First-principles data

Compound, Symmetry, System, Theory, Mean distance to the nearest neighbour [Å], Distance between the film's outermost nuclei [Å], Shortest distance between two atoms [Å]
RhAl3, "P63/mmc, #194", "(11-20) surface plane, 4.3 Å slab", r²SCAN, 2.496, 2.491, 2.452
V5Ru6Si, "Cmmm, #65", "(010) surface plane, 19.0 Å slab", r²SCAN, 2.517, 17.19, 2.403